Simulation summary

| compound | space group | theory | remark | highest zone-center phonon frequency [cm⁻¹] |
|---|---|---|---|---|
| SrBaTe4 | P4/nbm, #125 | r2SCAN+rVV10 | without LO-TO splitting | 182 |
| Ag2MgP2S6 | C2/c | r2SCAN+rVV10 | without LO-TO splitting | 560 |
| MoAl2F9 | P-3m1, #164 | r2SCAN+U | without LO-TO splitting | 751 |
| Al2SrH2 | P-3m1, #164 | DFT-r2SCAN | without LO-TO splitting | 1471 |